First-principles data

1. Ba8Mn8O21 (C2): DFT-r2SCAN bulk modulus K 117 GPa
2. BeSiN2 (beryllium silicon nitride) (Pmc21): DFT-r2SCAN E_f -1.39 eV per atom
3. K3TmSb2 (Ibam): DFT-r2SCAN (remark: 4f moments left out) magnetization M 0.00 Bohr magnetons per atom
4. Mo3As5 (P-6m2): r²SCAN+rVV10 volume per atom 17.7 Å³/atom
5. CaMnZnP2 (P2/m): DFT-r2SCAN largest site-resolved magnetic moment 3.84 Bohr magnetons, saturation magnetisation μ_0M_s 0.00 T, ferromagnetic stabilization energy relative to the lowest competing magnetic order -275 meV per magnetic atom
6. Fe2Ti8O19 (P-1): r²SCAN+U volume per atom 10.4 Å³/atom
7. Hf5Mo2Co8Al5 (I4/mmm), double counting: fixed, bands: pbesol, kelvin: 600: PBEsol+DMFT at 600 K with a fixed double counting, paramagnetic gap in the paramagnetic DMFT spectral function 0.0 eV, mass renormalisation factor within DMFT 1.52, Sommerfeld parameter γ per f.u. in dynamical mean-field theory (DMFT) 92.6 mJ/(mol K²), largest long-time local moment (z component, paramagnetic DMFT) 0.35 Bohr magnetons, largest equal-time local moment along one axis in DMFT 1.81 Bohr magnetons
8. Zr2W3B3 (Cmcm): DFT-r2SCAN E_f -0.47 eV per atom